DFT results

Compound & Space group & Functional & Remark & Result \\
\hline
LiVN$_{2}$ & I$\bar{4}$2d, #122 & HSE06 hybrid DFT & without LO-TO splitting & ω$_{max}$(Γ) 957 cm^-1 \\
K3LuBi2O8 & P-3m1 & DD-r2SCANH & - & calculated E$_{gap}$ 4.2 eV \\